DFT results

Task: estimate the r2SCAN result for orthorhombic SnPbZrTiO$_{6}$ [#44] (-1.2% biaxial strain in the (001) plane).
Answer: lattice parameter a 5.551 Å, unit-cell edge length b 5.610 Å, c 8.827 Å, theoretical density 6.777 g/cm^3, mean distance to the closest neighbouring atom 2.014 Å and minimum first-shell distance around O 1.769 Å